Simulation summary

Formula  Symmetry  Theory  Remark  ΔE_mix vs. P4/nmm BeSe and P4/nmm BeS [meV atom⁻¹]
Be4Se3S  I4mm  LDA  doubtful: it includes the strain energy of another functional's geometry  2.717